Calculated properties

Q: What does MACE-MPA-0 (machine-learned potential) give for neutral V(H) in B1 NaH (54-atom supercell, H-rich conditions)?
A: The E_f is 0.83 eV.

Q: What does PBEsol give for the (010) face of NiRuMo [P21/m] (film 4.2 angstroms in thickness)?
A: The workfunction is 4.84 eV.

Q: What does MACE-MPA-0 (machine-learned potential) give for Ag2RuFeO8 [I-4]?
A: The volume is 12.0 Å³ per atom.

Q: What does PBEsol give for the (11-20) face of PtSrBa [P3m1] (film 8.8 angstroms in thickness)?
A: The workfunction is 2.58 eV.

Task: estimate the PBEsol result for ordered Mg0.4Cd0.6Se0.2Te0.8 [R3m] (remark: without LO-TO splitting).
Answer: maximum zone-center phonon frequency (no LO-TO splitting) 298 cm⁻¹

Q: What does HISS give for the (100) face of In2Co [Fddd] (film 5.2 angstroms in thickness) (remark: doubtful)?
A: The workfunction is 4.19 eV.

Task: estimate the LDA result for Hf(Y) in PtYP [P-6m2] (substitution level 1/12).
Answer: D(E) averaged from about 0.4 eV below to about 0.4 eV above EF 0.392 states/eV per atom

Q: What does mBEEF give for a (100) surface slab of Al2Ta2Hf (slab thickness of about 11 Å, surface indexed in the ordered cell)?
A: The workfunction is 4.16 eV.